amorphous gallium-zinc oxide (1:5 Ga:Zn), Zn atom (bonded to 4 O; 3.38 Å from the defect) at an O vacancy holding one H (charge -1; as H on metal; the missing O was bonded to 2 Ga and 1 Zn; nearest metals Ga at 1.7 Å, Zn at 1.8 Å, Ga at 2.5 Å, Zn at 3.1 Å and Zn at 3.3 Å) | DFT-r2SCAN (remark: not checked against measurements; a learned potential made the glass; metals trap two of the electrons, and in HSE06 such forms are almost never as stable as charge +1; without the cell's charged background, about 0.2 eV higher per unit of positive charge; with the core hole its sign may differ) | Zn 1s XPS binding energy shift (initial-state approximation) referenced to the mean of all Zn sites in the defect-free film -0.31 eV | initial-state zinc 1s core-electron binding energy minus that of the same atom without the defect -0.06 eV
amorphous InGaZnO<sub>4</sub> generated with a cooling rate of 3 K/ps, Zn atom (bonded to 5 O; to 4 O without the defect; 3.97 Å from the defect) at an O vacancy holding one H (charge +1; as H on metal; the missing O was bonded to 1 In, 1 Ga and 2 Zn; nearest metals Zn at 1.7 Å, Zn at 1.8 Å, Ga at 2.1 Å, In at 3.0 Å and Zn at 3.2 Å) | DFT-r2SCAN (remark: not checked against measurements; a learned potential made the glass; includes a lasting rearrangement of the glass; without the cell's charged background, about 0.2 eV higher per unit of positive charge; with the core hole its sign may differ) | Zn 1s XPS binding energy shift (initial-state approximation) referenced to the mean of all Zn sites in the defect-free film -0.15 eV | initial-state zinc 1s core-electron binding energy minus that of the same atom without the defect -0.21 eV
amorphous In-Zn oxide (In:Zn = 1:3), Zn atom (with a share of the trapped electrons; neighbours O at 1.96, 2.02 and 2.13 Å; nearest metal Zn at 2.54 Å; 1.44 Å from the defect) at an O vacancy (charge 0; the missing O was bonded to 1 In and 3 Zn; nearest metals Zn at 1.4 Å, Zn at 1.8 Å, In at 2.0 Å, Zn at 2.5 Å and Zn at 3.1 Å) | DFT-r2SCAN (remark: not checked against measurements; a learned potential made the glass; the structure isn't a minimum in HSE06; with the core hole its sign may differ) | Zn 1s XPS binding energy shift (initial-state approximation) referenced to the mean of all Zn sites in the defect-free film 0.76 eV | initial-state zinc 1s core-electron binding energy minus that of the same atom without the defect 0.42 eV
amorphous In-Ga-Zn oxide (In:Ga:Zn = 1:1:4), Zn atom (neighbours O at 1.85, 1.89 and 1.92 Å; nearest metal Zn at 2.77 Å; 2.44 Å from the defect) at an O vacancy (charge +2; the missing O was bonded to 1 In and 3 Zn; nearest metals Zn at 2.4 Å, Zn at 2.4 Å, Zn at 2.4 Å, In at 2.6 Å and Zn at 3.1 Å) | DFT-r2SCAN (remark: not checked against measurements; a learned potential made the glass; includes a lasting rearrangement of the glass; without the cell's charged background, about 0.2 eV higher per unit of positive charge; with the core hole its sign may differ) | Zn 1s XPS binding energy shift (initial-state approximation) referenced to the mean of all Zn sites in the defect-free film 0.89 eV | initial-state zinc 1s core-electron binding energy minus that of the same atom without the defect 1.24 eV
non-crystalline In–Ga–Zn oxide with [In]:[Ga]:[Zn] = 1:3:6, Zn atom (bonded to 4 O; 3.62 Å from the defect) at interstitial H (charge -1; as H on metal; nearest metals Zn at 1.7 Å, In at 1.9 Å, Zn at 2.8 Å, Zn at 2.9 Å and Zn at 3.2 Å) | DFT-r2SCAN (remark: not checked against measurements; a learned potential made the glass; usually not the lowest form at this charge; without the cell's charged background, about 0.2 eV higher per unit of positive charge; with the core hole its sign may differ) | Zn 1s XPS binding energy shift (initial-state approximation) referenced to the mean of all Zn sites in the defect-free film 0.02 eV | initial-state zinc 1s core-electron binding energy minus that of the same atom without the defect -0.05 eV
amorphous In-Ga-Zn oxide (In:Ga:Zn = 1:1:2), Zn atom (with a share of the trapped electrons; neighbours O at 1.95, 2.01 and 2.03 Å; nearest metal In at 2.53 Å; 1.66 Å from the defect) at an O vacancy (charge 0; the missing O was bonded to 2 In and 2 Zn; nearest metals Zn at 1.7 Å, In at 2.2 Å, In at 2.6 Å, Zn at 3.0 Å and Ga at 3.1 Å) | DFT-r2SCAN (remark: not checked against measurements; a learned potential made the glass; with the core hole its sign may differ) | Zn 1s XPS binding energy shift (initial-state approximation) referenced to the mean of all Zn sites in the defect-free film 0.67 eV | initial-state zinc 1s core-electron binding energy minus that of the same atom without the defect 0.57 eV
amorphous indium-zinc oxide (1:5 In:Zn), Zn atom (bonded to 3 O; to 4 O without the defect; 1.71 Å from the defect) at an O vacancy (charge 0; the missing O was bonded to 1 In and 3 Zn; nearest metals Zn at 1.6 Å, Zn at 1.7 Å, In at 2.2 Å, Zn at 2.6 Å and Zn at 3.1 Å) | DFT-r2SCAN (remark: not checked against measurements; a learned potential made the glass; with the core hole its sign may differ) | Zn 1s XPS binding energy shift (initial-state approximation) referenced to the mean of all Zn sites in the defect-free film 0.52 eV | initial-state zinc 1s core-electron binding energy minus that of the same atom without the defect 0.79 eV
non-crystalline In–Ga–Zn oxide with [In]:[Ga]:[Zn] = 3:1:2, Zn atom (neighbours O at 1.99, 2.05, 2.05 and 2.14 Å; H at 1.82 Å; nearest metal In at 2.74 Å; 1.82 Å from the defect) at interstitial H (charge -1; as H on metal; nearest metals Zn at 1.8 Å, In at 1.9 Å, In at 2.8 Å, Zn at 3.1 Å and Ga at 3.3 Å) | DFT-r2SCAN (remark: not checked against measurements; a learned potential made the glass; usually not the lowest form at this charge; without the cell's charged background, about 0.2 eV higher per unit of positive charge; with the core hole its sign may differ) | Zn 1s XPS binding energy shift (initial-state approximation) referenced to the mean of all Zn sites in the defect-free film 0.12 eV | initial-state zinc 1s core-electron binding energy minus that of the same atom without the defect -0.03 eV